Simulation summary

crystal & symmetry & system & theory & remark & substitution energy [eV] \\
\hline
Ti$_{8}$C$_{4}$O$_{3}$ & C2/m, #12 & Ge$_\text{C}$ (site 3 of 3), 1 in 8 & r2SCAN+SOC & doubtful: it includes the strain energy of another functional's geometry & 4.23 \\
Ba$_{2}$Nb$_{5}$O$_{9}$ & P4/mmm, #123 & Lu$_\text{Ba}$, 1 in 4 & r²SCAN & - & 2.29 \\
Cs$_{2}$ZnP$_{2}$Se$_{6}$ & P-1, #2 & Cl$_\text{Se}$ (site 1 of 6), 1 in 24 & r²SCAN & doubtful: it includes the strain energy of another functional's geometry & -0.28 \\
MgZn2S2Te & Imm2 & Li substituting for Mg, 1 in 5 & GGA-PBEsol & - & 0.35 \\
Cd$_{5}$HgSe$_{6}$ & Cm, #8 & As$_\text{Se}$ (site 4 of 6), 1 in 18 & SevenNet-0+D3(BJ) (machine-learned potential) & - & 1.44 \\
Sr$_{3}$MgP & Pm-3m, #221 & Se$_\text{P}$, 1 in 8 & r2SCAN+SOC & doubtful & -1.30 \\
hexagonal Nb$_{5}$Si$_{3}$ & - & Re$_\text{Si}$, 1 in 12 & HSE & - & 2.09 \\
Hf$_{2}$Rh & Fd-3m, #227 & Sc$_\text{Hf}$ (6-fold site), 1 in 16 & r²SCAN & - & 0.01 \\
Mg2Ge2PAs3 & C2 & Si substituting for Ge, 1 in 8 & GGA-PBEsol & - & -0.29 \\
Ta$_{6}$VRu & I4/mmm, #139 & W$_\text{V}$, 1 in 4 & r²SCAN & - & -0.21 \\
tetragonal perovskite SrHfO$_{3}$ & - & Cu$_\text{Hf}$, 1 in 6 & GGA-PBEsol & doubtful & 10.78 \\
La$_{8}$As$_{3}$Se$_{5}$ & R-3m, #166 & Br$_\text{Se}$ (site 1 of 3), 1 in 10 & r2SCAN+rVV10+SOC & doubtful: it includes the strain energy of another functional's geometry & 1.11 \\
TaMoS$_{2}$Se$_{2}$ & P3m1, #156 & Sb$_\text{Se}$ (site 1 of 4), 1 in 12 & PET-MAD-S 1.6 (machine-learned potential) & doubtful: it includes the strain energy of another functional's geometry & 1.50 \\
Ca5Ge3H & Fmmm & Si substituting for Ge (9-fold site), 1 in 12 & DFT-LDA & - & 0.40 \\
Ba$_{3}$SiO$_{5}$ & I4/mcm, #140 & Rh$_\text{Si}$, 1 in 4 & DFT-LDA & doubtful: it includes the strain energy of another functional's geometry & 9.17 \\
PdWP2 & P63/mmc & Bi substituting for P, 1 in 16 & r2SCAN+SOC & doubtful: it includes the strain energy of another functional's geometry & 2.61 \\
Sn$_{2}$TiO$_{4}$ & P4$_{2}$/mbc, #135 & Ge$_\text{Ti}$, 1 in 4 & r²SCAN & - & 4.87 \\
ordered Mg$_{0.4}$Cd$_{0.6}$S$_{0.6}$Te$_{0.4}$ & Cm, #8 & As$_\text{S}$ (site 2 of 3), 1 in 9 & DFT-LDA & doubtful: it includes the strain energy of another functional's geometry & 1.90 \\
stannite Cu$_{2}$HgGeS$_{4}$ & - & Se$_\text{Ge}$, 1 in 5 & vdW-DF3-opt2 & - & 2.28 \\
Ge$_{2}$SnF$_{8}$ & C2/m, #12 & S$_\text{F}$ (site 3 of 3), 1 in 24 & MS1 & doubtful: it includes the strain energy of another functional's geometry & 3.87 \\
stannite Cu₂ZnGeS₄ & I4̄2m, tetragonal & Cd_Ge, substituted fraction x = 1/4 & GGA-PBEsol & - & 0.66 \\
TiMoTe4 & P-3m1 & Se substituting for Te (site 1 of 4), 1 in 24 & HSE & doubtful: it includes the strain energy of another functional's geometry & -0.76 \\
B20 CoSi & P213 & V substituting for Co, 1 in 16 & SevenNet-l3i5 (machine-learned potential) & - & 0.63 \\
MgTaPd$_{6}$ & P4/mmm, #123 & Mn$_\text{Mg}$, 1 in 4 & GGA-PBEsol & - & 1.29 \\